Computed values

formula	system	method	remark	result
CO* on Al/Sc-terminated Al$_3$Sc(111)	surface cell area 1.16 nm²	rev-vdW-DF2	not checked against measurements; the surface itself rearranges; at best metastable in rev-vdW-DF2; lies above a mixture of thinner and denser layers in rev-vdW-DF2	coverage-averaged adsorption energy at 11.2/nm², per adsorbate, negative when stable -0.78 eV
BH2Cl adsorbed on Mo(110)	-	rev-vdW-DF2	this method missed its lab check on binding energies	harmonic free energy of adsorption at 10 Pa and 200 °C -1.45 eV; harmonic free energy of adsorption at 10 Pa and 300 °C -1.19 eV; harmonic free energy of adsorption at 10 Pa and 400 °C -0.93 eV
nitrogen-on-oxygen substitutional defect in amorphous indium-gallium-zinc oxide (In:Ga:Zn molar ratio of 5:1:3)	charge 0, with N bonded to Zn at 2.03 Å, In at 2.13 Å, In at 2.17 Å, In at 2.44 Å	r2SCAN meta-GGA	a learned potential made the glass	Bader charge on that N atom -1.21 e
an isolated pair of neutral K and Bi atoms	lowest electronic state found, relative to the separate atoms	scalar-relativistic PBE0	not checked against measurements; lacks spin-orbit coupling, which matters here	pair potential V(r) at r = 1.1 Å 136.2 eV; pair potential V(r) at r = 1.2 Å 94.01 eV; pair potential V(r) at r = 1.3 Å 65.18 eV; pair potential V(r) at r = 1.4 Å 45.27 eV; pair potential V(r) at r = 1.5 Å 31.49 eV; pair potential V(r) at r = 1.6 Å 21.96 eV